Computed values

Compound, Space group, Case, Functional, Remark, Result, measured
Ni2AuIn, P4/mmm, -, LDA, doubtful, mean Fermi velocity 4.193 10⁵ m/s, -
C₂Sn₂Ti₃V, "P3m1, trigonal", -, PET-OMAD-S (machine-learned potential), -, elastic constant C44 92.78 GPa; Poisson's ratio (Hill average) 0.246; longitudinal speed of sound in a polycrystal 6.116 km/s; transverse speed of sound in a polycrystal 3.548 km/s; elastic Debye temperature 484.8 K, -
scheelite-type GeHfO₄, -, biaxially strained by -1.2% in the (001) plane, mBJ, -, calculated smallest direct gap 6.602 eV, -
Cl₂H₂O₂PbSr, "Cm, monoclinic", -, LAK, doubtful, mean electron mass 0.91 electron masses, -
CoNbSi₂Ti, "I4̄m2, tetragonal", pressurized to 7.5 GPa, r2SCAN, without LO-TO splitting, top optical phonon 587 cm⁻¹, -
WC-type SZr, -, biaxially strained by +1% in the (101̄0) plane, HISS, -, lowest optical phonon at the zone centre (negative if imaginary) 316.9 cm⁻¹, -
Al₄As₃N, "Amm2, orthorhombic", biaxially strained by +1% in the (001) plane, PBEsol, -, "energy relative to the unstrained cell 1.037 meV/atom; mean in-plane stress, positive in tension 0.870 GPa", -
C₂HfNZr₂, "P3̄m1, trigonal", -, vdW-DF-cx, doubtful: it includes the strain energy of another functional's geometry, energy of formation -1.48 eV per atom, -
BiBrCl₅InRb₂, "P1, triclinic", -, PBEsol, -, longitudinal speed of sound in a polycrystal 2.505 km/s; transverse speed of sound in a polycrystal 1.168 km/s; elastic Debye temperature 119.8 K, -
Fe3GaSi2, P6/mmm, -, PBEsol, -, net moment 0.00 μB per atom, -
AlAuS₂, "I4̄2d, tetragonal", -, PBEsol, -, mean electron mass 0.14 electron masses, -
Ca₂PPt, "Amm2, orthorhombic", -, HSE06, -, energy of formation -1.05 eV per atom, -
Ba₃S₂Te, "P3̄m1, trigonal", -, PBEsol+D3(BJ), -, hole mass (harmonic mean over directions) 0.517 m_e; shear modulus (Hill average) 24.66 GPa; Young's modulus (Hill average) 62.46 GPa; elastic constant C11 75.49 GPa; elastic constant C12 23.78 GPa, -
AlBa₂O₆Ta, "Fm3̄m, cubic", -, vdW-DF-cx, without LO-TO splitting, top optical phonon 778 cm⁻¹, -
BiGe₂NbO₆, "R3, rhombohedral", -, rVV10, -, calculated smallest direct gap 2.482 eV, -
Cu₅Rh, "Cmmm, orthorhombic", -, HSE12s, without LO-TO splitting, top optical phonon 235 cm⁻¹, -
C₄Hf₂SiTi, "P3m1, trigonal", -, PBEsol, -, hole mass (harmonic mean over directions) 2.955 m_e; shear modulus (Hill average) 45.85 GPa; Young's modulus (Hill average) 126.0 GPa; elastic constant C11 242.9 GPa; elastic constant C12 121.5 GPa, -
MgN₂Zr, "R3̄m, rhombohedral", pressurized to 5 GPa, PET-OMat-S (machine-learned potential), -, volume 11.3 Å³ per atom, -
Cl₂HgO₂SnSr, "Cm, monoclinic", -, LDA, doubtful: it includes the strain energy of another functional's geometry, energy of formation -1.78 eV per atom, -
HgF2, Pnma, -, r2SCAN, -, energy of formation -1.60 eV per atom, "HgF2 (fluorite (C1), Fm-3m): formation enthalpy -422.6 kJ/mol (298.15 K)"
Be3Mn3Se4Te2, P3m1, -, PBEsol+SOC, not the ground state, "density of states within about 0.4 eV of the Fermi level 0.446 states/eV per atom; largest spin moment on one atom 4.243 μB; largest orbital moment on one atom, in size 0.058 μB", -
AlNi, "P6/mmm, hexagonal", -, HSE06, -, lowest optical phonon at the zone centre (negative if imaginary) 139.0 cm⁻¹, -
Cl₄CsH₂Rb, "I422, tetragonal", -, rSCAN, -, volume 28.0 Å³ per atom, -
AlPSi, "P3m1, trigonal", biaxially strained by -1.5% in the (0001) plane, LMBJ, -, calculated smallest direct gap 2.725 eV, -
AlCuSe₄Sn, "I4̄, tetragonal", biaxially strained by +1% in the (001) plane, LDA, without LO-TO splitting, top optical phonon 350 cm⁻¹, -
NbRuCuAl, F-43m, -, SevenNet-l3i5 (machine-learned potential), -, bulk modulus 223 GPa, -
AlBrFI, "R3m, rhombohedral", -, HSE06+D3, -, volume 21.9 Å³ per atom, -
Ba4SnGeSeS7, P1, -, r2SCAN, -, highest zone-centre vibration of the computed cell 386.9 cm⁻¹; energy of mixing from Ba4Sn2SeS7 and Ba4Ge2SeS7 in the P1 structure 6.731 meV/atom, -
MoS₈Te₃, "R3̄m, rhombohedral", -, rVV10, -, volume 24.5 Å³ per atom, -
LaNiAl4Ge2, R-3m, "+2% biaxial strain in the (0001) plane, other dimensions held", AM05, -, density of states within about 0.2 eV of the Fermi level 0.250 states/eV per atom, -
AlAuMg₂Te₄, "I4̄2m, tetragonal", -, r2SCAN, -, energy of formation -0.69 eV per atom, -
C₄NbV₄, "I4/m, tetragonal", -, r2SCAN, without LO-TO splitting, top optical phonon 708 cm⁻¹, -